Simulation summary

According to DFT-PBE, a ZrO2(100) slab (#137) (5.4 Å film) has a calculated direct gap E_g,dir of 2.650 eV. Experimentally, ZrO2 (tetragonal, P42/nmc) has a smallest direct gap of 5.87 eV (film, nanostructure, 5 nm layers in Al2O3 nanolaminate, Al2O3 absorption subtracted, optical transmission and reflection).
According to hybrid DFT (HSE06), an ordered Ge0.5Si0.5O2(010) slab (#18) (7.0 Å film) has a calculated direct gap E_g,dir of 4.471 eV.
At the DFT-PBEsol level, a B4 MgS(10-10) slab (13.9 Å film) shows a calculated direct gap E_g,dir of 3.166 eV.
At the DFT (LDA) level, the (11-20) surface of In4NP2As (R3m) (10.2 Å film) shows a calculated direct gap E_g,dir of 0.438 eV.
According to hybrid DFT (HSE06), In4GaSb5 (I-4m2) has a calculated direct gap E_g,dir of 0.251 eV. Experiment gives Ga0.2In0.8Sb (alloy, F-43m) a band gap of 0.23 eV (polycrystal, 300 K, electrical and optical).
According to HSE06@PBE, a GaAs(110) slab (4.1 Å film) has a calculated direct gap E_g,dir of 2.375 eV. When bulk GaAs (sphalerite, F-43m) is measured, the band gap is 1.43 eV (at Γ).
According to hybrid DFT (HSE06), an ordered Ge0.75Si0.25(11-20) slab (#156) (10.0 Å film, hydrogen-capped) has a calculated direct gap E_g,dir of 1.950 eV.
At the HSE06@PBE level, a 4H-SiC(10-10) slab (#186) (5.3 Å film, hydrogen-capped) shows a calculated direct gap E_g,dir of 4.214 eV. Measurements on bulk SiC (3C, F-43m) find a smallest direct gap of 6.0 eV (298 K).